At the r2SCAN molecular dynamics level, the recoil ejection of NH2 from the surface of AlN(0001), with NH2 on three in four of the top Al atoms and NH3 on the rest (kick along the outward normal to the group NH2 as a whole, which has 1 N-Al bond to the surface and whose N lies 0.57 Å below the highest atom, 1.00 nm² cell at 0 K) (remark: not checked against measurements) shows an estimated final outward KE of escaped NH<sub>2</sub> following a recoil of 5.31 eV of 0.00 eV and an estimated final outward KE of escaped NH<sub>2</sub> following a recoil of 6.655 eV of 1.70 eV.